Compound, Symmetry, System, Method, Remark, Result
In on Cd2SeTe(001), -, -, r²SCAN with HSE06 band edges, this method failed a lab check: a barrier's change between two contacts on one III–V crystal; this method failed a lab check: a barrier's change between two nitrides or other such compounds on Si or Ge, Schottky barrier height for electrons -0.124 eV; Schottky barrier height for holes 1.22 eV
Sc6In2B, "Fm-3m, cubic", "partner: GaN(10-10), face: (1 1 1)", r²SCAN with HSE06's edges, -, "electron injection barrier E_CBM − EF at the junction with GaN(10−10) (r2SCAN, HSE06-corrected band edges) 1.31 eV; hole injection barrier EF − E_VBM at the junction with GaN(10−10) (r2SCAN, HSE06-corrected band edges) 1.89 eV"
"LiBr(100) with a ZrGe2(001) overlayer, coincidence cell 2", -, -, r²SCAN+rVV10, -, shortest interatomic distance across the interface 2.85 angstrom; potential step due to the interface dipole 0.362 eV
NbSi2 on top of CdS(0001), -, -, r2SCAN meta-GGA, -, γ_int 1.52 J m⁻²